First-principles data

When the ligand transfer O* + CF4 → O-CF3* + F*, which hands F to a top Zn atom (originally bonded to 3 O) on clean wurtzite ZnO(101̄0) surface (1.34 nm² surface cell) is calculated with HSE06-D3(BJ)//r²SCAN+rVV10 (remark: not checked against measurements), the activation barrier (from the adsorbed state) is 2.52 eV, the transition-state energy (relative to the separated reactants) is 2.30 eV, the reverse barrier is 3.77 eV and the overall barrier (largest rise from any state to a later one) is 2.52 eV.
We ran HSE06 on r²SCAN geometries on a recoiling O atom in Al2O3 (corundum structure, bonded to 4 Al, 190-atom cell at 0 K, kicked about 3° off [11-20], 24° from pointing at a bonded neighbour, on a line that passes 0.2 Å from the O atom 4.8 Å ahead, one trajectory after a recoil of 42.8 eV) (remark: not checked against measurements) and found that its energy stored in the relaxed damage is 11.42 eV.
We ran r²SCAN + Boltzmann transport with a constant mean free path on LiMg₂Tl in Fm3̄m (structure optimized with r2SCAN) (remark: this method missed its lab check; the lattice has imaginary phonons at 295 K in one or more functionals; the bands' parts of the mean Hall coefficient nearly cancel, so unequal scattering could change even its sign) and found that its apparent carrier density from the size of the mean Hall coefficient at 295 K is 4.45 ×10²² cm⁻³ and its Hall mobility at 295 K per nm of mean free path is 0.581 cm²/(V s).
When polar orthorhombic (Pca21) Hf₀.₂₅Zr₀.₇₅O₂ (no applied stress, Zr₂₄Hf₈O₆₄ quasirandom supercell (one configuration), homogeneous reversal via polar-spacer layer interchange) is calculated with DFT-PBEsol (remark: not checked against measurements), the spontaneous polarization (half the charge switched along c) is 54.5 μC/cm².
When the reaction Si-H + H2 → Si-H + H2 of one molecule with one Si-H bond in H₁₂Si₁₀₈ model of a-Si:H with 10% H (average of 3 typical bonds) is calculated with rev-vdW-DF2 on r²SCAN+rVV10 geometries (remark: barely checked against measurements; a learned potential made the glass; probably about 0.2 eV too low, to judge by coupled cluster on molecules), the activation barrier (from the molecule's lowest state beside the bond) is 2.21 eV.
When bare TaC(100) is calculated with PBEsol on r²SCAN+rVV10 geometries, the work function is 3.70 eV.
We ran transition-state theory on rev-vdW-DF2//r²SCAN+rVV10 on tetraisopropoxohafnium adsorbed on a full inhibitor layer of butanethiol (bound by BuSH → C4H9S* + ½ H2; 5.7 per nm²) on clean Ru(0001) (supercell area 1.57 nm², p_gas = 10 Pa) (remark: not checked against measurements; with estimated vibrations) and found that its log10 of the equilibrium fractional coverage by the intact molecule, ignoring reactions (250 °C) is -10.0.
When the reaction Al(acac)(CH3)* → Al(acac)* + CH3* on Cu(111) (acac: acetylacetonate) is calculated with harmonic transition-state theory on optB88-vdW//rev-vdW-DF2 (remark: the same calculation in rev-vdW-DF2 missed its lab check on barriers), the log10 of the forward rate constant in s⁻¹ (200 °C) is -0.7, the log10 of the forward rate constant in s⁻¹ (300 °C) is 1.6, the log10 of the forward rate constant in s⁻¹ (400 °C) is 3.1 and the log10 of the backward rate constant in s⁻¹ (300 °C, per site at unit coverages) is 10.1.
We ran LAK on r²SCAN geometries on an H on metal at interstitial H (charge -1) in amorphous Ga2O3 (remark: such values missed their lab check, which had only other elements; a learned potential made the glass; some sites aren't minima in HSE06; some sites include a lasting rearrangement of the glass; most sites probably have a lower form) and found that its size of the quadrupole coupling C_Q of ²H (mean over 16 sites) is 0.080 MHz, its size of the quadrupole coupling C_Q of ²H (lowest of 16 sites) is 0.045 MHz, its size of the quadrupole coupling C_Q of ²H (highest of 16 sites) is 0.109 MHz, its scatter (1σ) of the size of the quadrupole coupling C_Q of ²H (over 16 sites) is 0.017 MHz, its size of the quadrupole coupling C_Q of ²H (mean over the 9 sites where it's bonded to 1 Ga) is 0.082 MHz and its size of the quadrupole coupling C_Q of ²H (mean over the 7 sites where it's bonded to 2 Ga) is 0.078 MHz.
We ran DFT (r2SCAN) on interstitial H next to interstitial H in HfSiO4 in I41/amd (charge 0, C2 symmetry, atom: the other of the defect's two H, with 1 H and 1 Hf as neighbours) and found that its bond angle H-H-Hf is 80 degrees.
When Ge-doped polar orthorhombic ZrO₂ (Pca2₁) with Ge on 6.25% of cation sites (film orientation (001), biaxial strain -1%, one Zr₃₀Ge₂O₆₄ SQS, switching path: uniform, via Pbcm, oxygen through the cation planes) is calculated with r²SCAN+rVV10 (remark: this method missed its lab check; real films switch at far lower fields), the intrinsic coercive field from the path's steepest slope (forward) is 16.1 MV/cm and the intrinsic coercive field from the path's steepest slope (backward) is 16.2 MV/cm.
We ran PBEsol on HSE06 geometries on a Mo substitutional on Hf (MoHf) in monoclinic HfO₂ (spin-1/2 center with charge +1 and roughly C1 symmetry) and found that its net spin on all the Hf atoms is 0.04 electrons, its net spin on all the Mo atoms is 0.76 electrons and its net spin on all the O atoms is 0.20 electrons.
When an H atom (neighbours Zn at 1.61 Å (which has 3 O), Zn at 1.68 Å (3 O); nearest O at 2.61 and 2.89 Å) at an O vacancy holding one H (charge 0; as H on metal; the missing O was bonded to 1 Ga and 3 Zn; nearest metals Ga at 2.0 Å, Zn at 2.0 Å, Zn at 2.3 Å, Zn at 2.6 Å and Ga at 3.5 Å) in amorphous gallium-zinc oxide (1:2 Ga:Zn) is calculated with HSE06 on r²SCAN geometries (remark: a learned potential made the glass; this form is never the stable one in HSE06), the net s spin on the atom (in its PAW sphere) is 0.005 electrons.
We ran DFT-PBEsol on ZnO (wurtzite), Mg content 16.7% of cation sites ((0001) film, -2% epitaxial strain, one Zn₄₀Mg₈O₄₈ SQS supercell, single-domain state) (remark: the same calculation in r2SCAN+rVV10 missed its lab check) and found that its piezoelectric constant d33,f of a clamped film (along its normal) is 4.29 pm/V.
When the gas-phase reaction NbH3Cp2 → NbH2Cp2 + H is calculated with a collision-limit estimate on ωB97M-V//PBE0-D3(BJ) with Lindemann falloff (remark: not checked against measurements), the log10 of an upper bound on the rate constant in s⁻¹ (300 °C, in 100 Pa of N2) is -5.7.
When V_O near the a-Al₂O₃/a-InGaZn₄O₇ interface (5.1 Å into the amorphous Al2O3 from interface 2, total charge 0, reaction: the O vacancy + H2 → 2 H on its cations) is calculated with DFT (r2SCAN) (remark: one path at one site in one model; only H's modes are counted; not checked against measurements), the zero-point correction to the forward barrier (with hydrogen) is -0.148 eV, the zero-point correction to the forward barrier (with deuterium) is -0.105 eV, the zero-point correction to the reverse barrier (with hydrogen) is -0.151 eV, the zero-point correction to the reverse barrier (with deuterium) is -0.107 eV, the zero-point correction to the reaction energy (with hydrogen) is 0.003 eV and the zero-point correction to the reaction energy (with deuterium) is 0.002 eV.
When an O atom (bonded to 2 In and 2 Zn; 2.61 Å from the defect) at an O vacancy holding two H (charge +2; as one H on metal and a hydroxyl; the missing O was bonded to 1 In and 2 Ga; nearest metals Ga at 1.9 Å, Ga at 2.1 Å, In at 2.3 Å, Zn at 2.9 Å and Zn at 3.1 Å) in amorphous InGaZnO4 is calculated with HSE06 on r²SCAN geometries (remark: such values missed their lab check; a learned potential made the glass; includes a lasting rearrangement of the glass), the quadrupole coupling C_Q of ¹⁷O is -2.94 MHz.
When the gas-phase ion-pair formation e⁻ + SnF4(NMe3) → SnF3(NMe3)⁺ + F⁻ + e⁻ is calculated with ωB97M-V//ωB97X-D3(BJ) (remark: not checked against measurements), the thermochemical threshold energy at 0 K is 8.67 eV.
We ran DD-r²SCAN on a vacancy–H defect pair (V_O–Hᵢ) in hexagonal La₂O₃ in P3̄m1 (global-minimum configuration found for each charge state) (remark: the spin is unsure; not checked against measurements) and found that its relaxation volume (charge -2, Fermi level at the valence band top) is 6.0 Å³ and its relaxation volume (charge -2, Fermi level at the conduction band bottom) is 5.0 Å³.
When the short-circuited TaN(111)/wz-Al₀.₇₅Y₀.₂₅N(0001)/TaN(111) heterostructure with each electrode terminated by its Ta plane (8 cation planes in the film, cation-ordered with zigzag chains of the minority species, lattice mismatch taken up by straining the rock-salt TaN, sharp-interface monodomain model) is calculated with r²SCAN+rVV10 (remark: not checked against measurements; the electrode is strained by up to 7.8%; an electrode reconstructed), the out-of-plane zero-field polarization of the structure in the film's middle (counted from the layered hexagonal structure) is 115.8 μC/cm², the electric displacement field in the film's middle is 116.8 μC/cm² and the out-of-plane strain in the film's middle (relative to the bulk at the same in-plane lattice) is 0.0 %.
We ran rev-vdW-DF2//r²SCAN+rVV10 on AlMe3 adsorbed on hydroxylated tetragonal SrTiO3(001), SrO-ended, with 3.3 OH that bridge two Sr and 3.3 lattice OH per nm² (associative (non-dissociative) adsorption at 0.83 nm⁻²) (remark: not checked against measurements; the real surface's reconstruction is left out; the surface is metastable, as it has a lower form; a bond of the surface opens) and found that its adsorption energy (against half a free Al2Me6 molecule) is -1.77 eV.
We ran PBEsol on r²SCAN+rVV10 geometries on a free-standing (001) film of 6 cation layers cut from polar orthorhombic (Pca21) ZrO2 (polar axis c, 1×2 cell, with 3 × (OH⁻ added on the positive face and H⁺ added on the negative face) per 53 Å² cell) (remark: not checked against measurements) and found that its energy of the crystal that it was cut from relative to the bulk monoclinic (P21/c) phase is 52.3 meV per cation.
When the ionizing electron collision that splits a free WO molecule to give O + W⁺ + 2e is calculated with PBE0-D3(BJ)//ωB97X-D3(BJ) (remark: not checked against measurements; includes a large, rough spin-orbit shift; a ground state's spin is unsure), the thermochemical threshold energy at 0 K is 14.62 eV.
When rocksalt HfN in Fm3̄m (structure optimized with r2SCAN) is calculated with r²SCAN + Boltzmann transport with a constant mean free path (remark: this method missed its lab check), the apparent carrier density from the size of the mean Hall coefficient at 295 K is 5.29 ×10²² cm⁻³ and the Hall mobility at 295 K per nm of mean free path is 1.79 cm²/(V s).